Simulation summary

Calculations on CoMnPtO6 (space group P-31c) with r²SCAN+U yield a field gradient Vzz (Co) of 0.20 ×10²¹ V/m², a field gradient's asymmetry (Co) of 0.00, a quadrupole coupling size (Co) of 2.07 MHz, a highest NQR line (Co) of 0.444 MHz, a field gradient Vzz (Mn) of 0.04 ×10²¹ V/m² and a field gradient's asymmetry (Mn) of 0.00.
Calculations on GaKH3BP2O10 (space group C2/c) with r²SCAN yield a field gradient Vzz (K) of 1.03 ×10²¹ V/m², a field gradient's asymmetry (K) of 0.05, a quadrupole coupling size (K) of 1.50 MHz, a highest NQR line (K) of 0.748 MHz, a field gradient Vzz (Ga) of 3.08 ×10²¹ V/m² and a field gradient's asymmetry (Ga) of 0.39.
Calculations on Fe3Cr2VP6O24 (space group P1) with r²SCAN+U yield a field gradient Vzz (V) of 6.98 ×10²¹ V/m², a field gradient's asymmetry (V) of 0.96, a quadrupole coupling size (V) of 8.78 MHz and a highest NQR line (V) of 1.70 MHz.
Calculations on Ir2NbMg (space group P4/mmm) with r²SCAN yield a field gradient Vzz (Mg) of -0.15 ×10²¹ V/m², a field gradient's asymmetry (Mg) of 0.00, a quadrupole coupling size (Mg) of 0.722 MHz, a highest NQR line (Mg) of 0.217 MHz, a field gradient Vzz (Nb) of -0.93 ×10²¹ V/m² and a field gradient's asymmetry (Nb) of 0.00.
Calculations on Mn2ZnO8 (space group P-3) with r²SCAN+rVV10 yield a field gradient Vzz (Zn) of -0.25 ×10²¹ V/m², a field gradient's asymmetry (Zn) of 0.00, a quadrupole coupling size (Zn) of 0.726 MHz, a highest NQR line (Zn) of 0.218 MHz, a field gradient Vzz (Mn) of -1.06 ×10²¹ V/m² and a field gradient's asymmetry (Mn) of 0.00.
With r²SCAN, we obtain for Sn3La10Sb3 (space group P-62m) a field gradient Vzz (Sn) of 7.19 ×10²¹ V/m², a field gradient's asymmetry (Sn) of 0.63, a field gradient Vzz (Sb) of 6.67 ×10²¹ V/m², a field gradient's asymmetry (Sb) of 0.37, a quadrupole coupling size (Sb) of 87.6 MHz and a highest NQR line (Sb) of 25.6 MHz.
Calculations on AlPdRuSc (space group Pmmm) with r²SCAN yield a field gradient Vzz (Sc) of -1.93 ×10²¹ V/m², a field gradient's asymmetry (Sc) of 0.44, a quadrupole coupling size (Sc) of 10.3 MHz, a highest NQR line (Sc) of 2.16 MHz, a field gradient Vzz (Ru) of 7.59 ×10²¹ V/m² and a field gradient's asymmetry (Ru) of 0.27.
With r²SCAN+U, we obtain for CaFe2(SeO3)4 (space group P1) a field gradient Vzz (Ca) of 2.62 ×10²¹ V/m², a field gradient's asymmetry (Ca) of 0.60, a quadrupole coupling size (Ca) of 2.59 MHz and a highest NQR line (Ca) of 0.534 MHz.
With r²SCAN+U, we obtain for CuAg2P4O12 (space group C2/c) a field gradient Vzz (Ag) of 11.4 ×10²¹ V/m², a field gradient's asymmetry (Ag) of 0.36, a field gradient Vzz (Cu) of -19.9 ×10²¹ V/m², a field gradient's asymmetry (Cu) of 0.04, a quadrupole coupling size (Cu) of 106 MHz and a highest NQR line (Cu) of 53.0 MHz.
Calculations on Cu2GeF8 (space group C2/m) with r²SCAN+U+rVV10 yield a field gradient Vzz (Cu) of -20.4 ×10²¹ V/m², a field gradient's asymmetry (Cu) of 0.88, a quadrupole coupling size (Cu) of 108 MHz, a highest NQR line (Cu) of 60.7 MHz, a field gradient Vzz (Ge) of 3.51 ×10²¹ V/m² and a field gradient's asymmetry (Ge) of 0.94.
Calculations on ZnY6Se3S2 (space group C2/m) with r²SCAN yield a field gradient Vzz (Zn) of 0.72 ×10²¹ V/m², a field gradient's asymmetry (Zn) of 0.49, a quadrupole coupling size (Zn) of 2.11 MHz, a highest NQR line (Zn) of 0.607 MHz, a field gradient Vzz (S) of 0.53 ×10²¹ V/m² and a field gradient's asymmetry (S) of 0.19.
Calculations on francisite-type BiCu3O8Se2Br with r²SCAN+U+rVV10 yield a field gradient Vzz (Br) of -10.4 ×10²¹ V/m², a field gradient's asymmetry (Br) of 0.14, a quadrupole coupling size (Br) of 77.3 MHz and a highest NQR line (Br) of 38.8 MHz.
With r²SCAN, we obtain for LuB12 (space group Fm-3m) a field gradient Vzz (Lu) of 0.00 ×10²¹ V/m², a field gradient Vzz (B) of 1.18 ×10²¹ V/m², a field gradient's asymmetry (B) of 0.91, a quadrupole coupling size (B) of 1.16 MHz and a highest NQR line (B) of 0.656 MHz.
With r²SCAN+rVV10, we obtain for CH4LiO3P (space group P2_1/c) a field gradient Vzz (Li) of 0.103 ×10²¹ V/m², a field gradient's asymmetry (Li) of 0.29, a quadrupole coupling size (Li) of 0.100 MHz, a highest NQR line (Li) of 0.051 MHz, a field gradient Vzz (C) of -0.35 ×10²¹ V/m² and a field gradient's asymmetry (C) of 0.10.
With r²SCAN+rVV10, we obtain for USc2Rb3Te6 (space group C2/m) a field gradient Vzz (Sc) of -0.16 ×10²¹ V/m², a field gradient's asymmetry (Sc) of 0.69, a quadrupole coupling size (Sc) of 0.852 MHz and a highest NQR line (Sc) of 0.173 MHz.
With r²SCAN, we obtain for HfY2P3 (space group I4/mmm) a field gradient Vzz (Y) of 2.45 ×10²¹ V/m², a field gradient's asymmetry (Y) of 0.00, a field gradient Vzz (Hf) of -18.2 ×10²¹ V/m², a field gradient's asymmetry (Hf) of 0.00, a quadrupole coupling size (Hf) of 1482 MHz and a highest NQR line (Hf) of 318 MHz.